Compound & Symmetry & Case & Functional & m_Cr at the TS [μB] \\
\hline
Ru2Al3 & I4/mmm & Cr migration by the vacancy mechanism, on Al's site, paired with a vacancy of Al & RPBE on r²SCAN geometries & 1.44 \\